Compound; Symmetry; System; Method; Result
NiCuAl; Imm2, No. 44; neutral antisite aluminum on the copper sublattice, 27 atoms per supercell; r²SCAN; average DOS within approximately ±0.4 eV of the Fermi level 0.411 states/eV per atom
InGa3P4(010) slab; Cm, No. 8; d_slab = 9.8 Å; PBEsol; calculated direct gap Eg,dir 1.290 eV